{"formula": "4H-silicon carbide", "case": "sodium interstitial (Na_i), 4H polytype, +1 charge state, free-carrier scattering neglected, directionally averaged", "xc": "HSE06 (partly with r²SCAN force constants) + T-matrix and Boltzmann transport", "remark": "the same calculation in r2SCAN missed its lab check on dopants that give free carriers; the defect's scattering is probably a little low; from a small supercell, whose images affect the defect strongly", "critical defect concentration for a 10% drop in κL at room temperature [per cm³]": 1.5e+19, "critical defect concentration for a 50% drop in κL at room temperature [per cm³]": 2.9e+20}
{"formula": "zinc-blende InP", "sg": "F-43m", "case": "Mg on In's site, charge -1, no free-carrier scattering", "xc": "r²SCAN + T-matrix and Boltzmann transport", "remark": "this method missed its lab check on dopants that give free carriers; the defect's scattering is probably a little low; the change in the bonds probably reaches beyond the atoms calculated", "critical defect concentration for a 10% drop in κL at room temperature [per cm³]": 7.1e+18, "critical defect concentration for a 50% drop in κL at room temperature [per cm³]": 1e+20}
{"formula": "wurtzite AlN", "sg": "P63mc", "case": "interstitial Fe, charge +2, no free-carrier scattering, averaged over directions", "xc": "HSE06 (partly with r²SCAN force constants) + T-matrix and Boltzmann transport", "remark": "the same calculation in r2SCAN missed its lab check on dopants that give free carriers; the defect's scattering is probably a little low", "critical defect concentration for a 10% drop in κL at room temperature [per cm³]": 8.1e+18, "critical defect concentration for a 50% drop in κL at room temperature [per cm³]": 9.9e+19}
{"formula": "indium gallium zinc oxide (ZnInGaO4)", "sg": "R3m", "case": "silicon dopant on a gallium site (Si_Ga), ordered cell, q = +1, no phonon-electron scattering, isotropic average", "xc": "r²SCAN + T-matrix and Boltzmann transport", "remark": "this method missed its lab check on dopants that give free carriers; the defect's scattering is probably a little low; the real, disordered material conducts heat much less well", "critical defect concentration for a 10% drop in κL at room temperature [per cm³]": 2.2e+20}
{"formula": "zinc-blende GaAs", "sg": "F-43m", "case": "Ba on Ga's site, charge -1, Ba relaxed off the site, no free-carrier scattering", "xc": "r²SCAN + T-matrix and Boltzmann transport", "remark": "this method missed its lab check on dopants that give free carriers; the defect's scattering is probably a little low; rough, as an atom is too loosely held to be harmonic", "critical defect concentration for a 10% drop in κL at room temperature [per cm³]": 2.6e+18, "critical defect concentration for a 50% drop in κL at room temperature [per cm³]": 4.1e+19}
{"formula": "α-alumina", "case": "fluorine interstitial (F_i), q = -1, without phonon-carrier scattering, orientational average", "xc": "PBEsol (partly with r²SCAN force constants) + T-matrix and Boltzmann transport", "remark": "the same calculation in r2SCAN missed its lab check on dopants that give free carriers; the defect's scattering is probably a little low", "critical defect concentration for a 10% drop in κL at room temperature [per cm³]": 5.3e+19}